DFT results

r²SCAN gives LiMnF3 (R-3) (-0.5% biaxial strain in the (11-20) plane) a net magnetic moment μ of 0.00 Bohr magnetons per atom.
mBJ predicts that spinel Ni2GeO4 (spins ferromagnetic) has a net magnetic moment μ of 0.57 Bohr magnetons per atom.